Computed values

With HSE06 + SOC, we obtain for In$_2$BiTe$_4$ (space group P4/nnc) an intrinsic S at 600 K of 760 μV K⁻¹ and an intrinsic S at 900 K of 525 μV K⁻¹. Calculations on In$_2$ZnTeSe$_3$ (space group P1) with r2SCAN + SOC yield an intrinsic S at 600 K of -532 μV K⁻¹ and an intrinsic S at 900 K of -384 μV K⁻¹. With HSE06 + SOC, we obtain for CuBi$_5$S$_8$ (space group C2) an intrinsic Seebeck coefficient along the least conductive principal axis at 300 K of -66 μV K⁻¹, an intrinsic Seebeck coefficient along the least conductive principal axis at 600 K of 84 μV K⁻¹ and an intrinsic Seebeck coefficient along the least conductive principal axis at 900 K of 155 μV K⁻¹. Calculations on SnP$_4$ (space group P2$_1$/c) with r2SCAN + SOC (remark: The undoped crystal's own electrons and holes change the coefficient by 10 μV/K or more up to 10²⁰ per cm³ at 300 K, up to 10²⁰ at 600 K and up to 10²¹ at 900 K, and the second set's often at heavier doping and lower temperature too. Those values, of which some even have their sign reversed, hang on the overlap, and on giving electrons and holes the same relaxation time. r2SCAN can close a real gap. HSE06 gives these bands no gap) yield a Seebeck coefficient S of the undoped material in its most conductive direction at 300 K of -23 μV K⁻¹, a Seebeck coefficient S of the undoped material in its most conductive direction at 600 K of -7 μV K⁻¹, a Seebeck coefficient S of the undoped material in its most conductive direction at 900 K of 10 μV K⁻¹, an intrinsic thermopower along the second most conductive direction at 300 K of -26 μV K⁻¹, an intrinsic thermopower along the second most conductive direction at 600 K of -22 μV K⁻¹ and an intrinsic thermopower along the second most conductive direction at 900 K of -12 μV K⁻¹. Calculations on CuLi$_2$As (space group P6$_3$/mmc) with r2SCAN + SOC (remark: The undoped crystal's own electrons and holes change the coefficient by 10 μV/K or more up to 10²¹ per cm³ at 300 K, up to 10²¹ at 600 K and up to 10²¹ at 900 K, and the second set's often at heavier doping and lower temperature too. Those values hang on the overlap, and on giving electrons and holes the same relaxation time. r2SCAN can close a real gap. HSE06 gives these bands no gap) yield an intrinsic S at 300 K of 23 μV K⁻¹, an intrinsic S at 600 K of 35 μV K⁻¹ and an intrinsic S at 900 K of 39 μV K⁻¹. With HSE06 + SOC, we obtain for Sc$_2$CaTe$_4$ (space group P2/m) a Seebeck coefficient S of the undoped material in its most conductive direction at 300 K of 74 μV K⁻¹, a Seebeck coefficient S of the undoped material in its most conductive direction at 600 K of 0 μV K⁻¹, a Seebeck coefficient S of the undoped material in its most conductive direction at 900 K of -21 μV K⁻¹, an intrinsic thermopower along the second most conductive direction at 300 K of 382 μV K⁻¹, an intrinsic thermopower along the second most conductive direction at 600 K of 189 μV K⁻¹ and an intrinsic thermopower along the second most conductive direction at 900 K of 117 μV K⁻¹. With r2SCAN + SOC, we obtain for ullmannite-type IrBiSe (remark: The undoped crystal's own electrons and holes change the coefficient by 10 μV/K or more up to 10¹⁸ per cm³ at 600 K and up to 10¹⁹ at 900 K, and the second set's often at heavier doping and lower temperature too. Those values hang on the gap, and on giving electrons and holes the same relaxation time. r2SCAN usually makes a gap too narrow. HSE06 gives these bands a gap of 1.00 eV) an intrinsic S at 300 K of 98 μV K⁻¹, an intrinsic S at 600 K of 6 μV K⁻¹ and an intrinsic S at 900 K of -20 μV K⁻¹. Calculations on Hg$_4$MgS$_5$ (space group I$\bar{4}$m2) with r2SCAN + SOC (remark: The undoped crystal's own electrons and holes change the coefficient by 10 μV/K or more up to 10¹⁹ per cm³ at 600 K and up to 10¹⁹ at 900 K, and the second set's often at heavier doping and lower temperature too. Those values, of which some even have their sign reversed, hang on the gap, and on giving electrons and holes the same relaxation time. r2SCAN usually makes a gap too narrow. HSE06 gives these bands a gap of 0.94 eV) yield a Seebeck tensor component S$_{aa}$ at 300 K without doping of -485 μV K⁻¹, a Seebeck tensor component S$_{aa}$ at 600 K without doping of -234 μV K⁻¹, a Seebeck tensor component S$_{aa}$ at 900 K without doping of -156 μV K⁻¹, a Seebeck tensor component S$_{cc}$ at 300 K without doping of -576 μV K⁻¹, a Seebeck tensor component S$_{cc}$ at 600 K without doping of -310 μV K⁻¹ and a Seebeck tensor component S$_{cc}$ at 900 K without doping of -226 μV K⁻¹. With HSE06 + SOC, we obtain for sulvanite Cu3NbTe4 (space group P-43m) an intrinsic S at 900 K of 340 μV K⁻¹. With HSE06 + SOC, we obtain for trisilver phosphate (space group P$\bar{4}$3n) an intrinsic S at 900 K of -646 μV K⁻¹. Calculations on Bi$_2$Sr$_2$O$_2$Se$_3$ (space group C2/m) with r2SCAN + SOC (remark: The undoped crystal's own electrons and holes change the coefficient by 10 μV/K or more up to 10¹⁸ per cm³ at 900 K, and the second set's often at heavier doping and lower temperature too. Those values hang on the gap, and on giving electrons and holes the same relaxation time. r2SCAN usually makes a gap too narrow. HSE06 gives these bands a gap of 1.25 eV) yield a Seebeck coefficient S of the undoped material in its most conductive direction at 600 K of -368 μV K⁻¹, a Seebeck coefficient S of the undoped material in its most conductive direction at 900 K of -221 μV K⁻¹, an intrinsic thermopower along the second most conductive direction at 600 K of 755 μV K⁻¹, an intrinsic thermopower along the second most conductive direction at 900 K of 582 μV K⁻¹, an intrinsic Seebeck coefficient along the least conductive principal axis at 600 K of 958 μV K⁻¹ and an intrinsic Seebeck coefficient along the least conductive principal axis at 900 K of 701 μV K⁻¹. With HSE06 + SOC, we obtain for In$_3$ZnAsSe$_4$ (space group P1) a Seebeck coefficient S of the undoped material in its most conductive direction at 900 K of -532 μV K⁻¹, an intrinsic thermopower along the second most conductive direction at 900 K of -626 μV K⁻¹ and an intrinsic Seebeck coefficient along the least conductive principal axis at 900 K of -638 μV K⁻¹. Calculations on GaYBa$_2$Te$_5$ (space group Cmc2$_1$) with r2SCAN + SOC (remark: The undoped crystal's own electrons and holes change the coefficient by 10 μV/K or more up to 10¹⁸ per cm³ at 600 K and up to 10¹⁹ at 900 K, and the second set's often at heavier doping and lower temperature too. Those values, of which some even have their sign reversed, hang on the gap, and on giving electrons and holes the same relaxation time. r2SCAN usually makes a gap too narrow. HSE06 gives these bands a gap of 0.82 eV) yield a Seebeck tensor component S$_{aa}$ at 300 K without doping of -634 μV K⁻¹, a Seebeck tensor component S$_{aa}$ at 600 K without doping of -403 μV K⁻¹, a Seebeck tensor component S$_{aa}$ at 900 K without doping of -310 μV K⁻¹, an undoped b-axis Seebeck coefficient at 300 K of 582 μV K⁻¹, an undoped b-axis Seebeck coefficient at 600 K of 442 μV K⁻¹ and an undoped b-axis Seebeck coefficient at 900 K of 396 μV K⁻¹. With HSE06 + SOC, we obtain for Bi$_3$AsTe$_3$ (space group P2$_1$/m) an intrinsic S at 300 K of -67 μV K⁻¹, an intrinsic S at 600 K of -102 μV K⁻¹ and an intrinsic S at 900 K of -113 μV K⁻¹. With r2SCAN + SOC, we obtain for BiInS3 (space group Pnma) an intrinsic S at 900 K of -453 μV K⁻¹. With HSE06 + SOC, we obtain for Pt$_2$Li$_5$H$_9$ (space group I4/mcm) a Seebeck tensor component S$_{aa}$ at 600 K without doping of -350 μV K⁻¹, a Seebeck tensor component S$_{aa}$ at 900 K without doping of -245 μV K⁻¹, a Seebeck tensor component S$_{cc}$ at 600 K without doping of -379 μV K⁻¹ and a Seebeck tensor component S$_{cc}$ at 900 K without doping of -293 μV K⁻¹.